When triclinic Mn4Al11 (+3.6% biaxial strain parallel to (100), zero out-of-plane strain) is calculated with LDA (remark: doubtful), the total magnetic moment per atom is 0.19 Bohr magnetons per atom.

When BiI (F-43m) is calculated with PET-OMat-S (machine-learned potential) (remark: doubtful: it includes the strain energy of another functional's geometry), the energy relative to the C2/m (form 1) phase is 850.6 meV atom⁻¹.